Computed values

We ran PET-OMAD-S (machine-learned potential) on a (001) slab of Hf<sub>5</sub>Te<sub>4</sub> [I4/m, no. 87] (5.7 Å film) and found that its surface formation energy is 1.1 J/m2.
When WRu<sub>3</sub> [P6<sub>3</sub>/mmc, no. 194] is calculated with PET-OMAD-S (machine-learned potential), the mean atomic volume is 14 Å³ per atom.
We ran r2SCAN+D3(BJ) on a free-standing 2D crystal of Sn<sub>3</sub>SSe<sub>5</sub> [P31m, no. 157] (1 layer) and found that its mean NN distance is 2.655 Å, its vertical height h between the lowest and highest atoms is 3.171 Å and its length of lattice vector a is 6.568 Å.
When a (11-20) slab of ordered Cd<sub>0.5</sub>Zn<sub>0.5</sub>S [P3m1, no. 156] (3.9 Å film) is calculated with LDA, the surface formation energy is 0.4 J/m2.
When a Mg<sub>Sb</sub> center in rhombohedral antimony telluride (1 in 14) is calculated with r2SCAN+D3(BJ), the length of lattice vector a is 4.259 Å, the lattice parameter c is 31.00 Å, the mean dopant-site bond length (CN = 6) is 2.979 Å and the relative change in mean atomic volume is -1.748 %.
When a (11-20) slab of PbHgS<sub>2</sub> [R3m, no. 160] (6.1 Å film) is calculated with LAK (remark: doubtful: it includes the strain energy of another functional's geometry), the surface formation energy is 0.3 J/m2.
When ScAlSi<sub>2</sub>O<sub>7</sub> [C2, no. 5] is calculated with MS2, the conduction-band effective mass is 1.39 m_e.
When a (010) slab of orthorhombic zinc chloride (7.8 Å film) is calculated with PBEsol, the surface formation energy is 0.3 J/m2.